Computed values

compound, space group, case, method, remark, total magnetic moment per atom [Bohr magnetons per atom]
FeIn₅Ru₄, "P4/mmm, no. 123", -, r2SCAN meta-GGA, -, 0.3
MnTe (manganese monotelluride), "F4̄3m, no. 216", -, DFT-LDA, not the ground state, 2.2
CoF₅Lu, "C2/c, no. 15", -, DFT (PBEsol), -, 0.4
Cu₃FeS₂Se₂, "Cmm2, no. 35", -, DFT (PBEsol), -, 0.4
TlNiInF6, P312, -, DD-RSH-CAM, -, 0.2
FeIr₈, "I4/mmm, no. 139", +1% (001) biaxial strain, DFT (PBEsol), -, 0.2
Ti2NbVO8, P2/m, +1% biaxial strain in the (001) plane, HSE06 hybrid DFT, -, 0.2
CaEuFe₄Si₄, "Cmmm, no. 65", -1% (010) biaxial strain, PBEsol+SOC, -, 0.9
β-CeOPZn, -, -0.75% (101̄0) biaxial strain, PBEsol+SOC, -, 0.2
CrNi₆Sb, "P4/mmm, no. 123", -, DFT (PBEsol), -, 0.3
SrCoPdO6, P312, -, BEEF-vdW, -, 0.3
BaCeCo₂O₆, "P4/mmm, no. 123", -, optB86b-vdW+SOC, doubtful, 0.2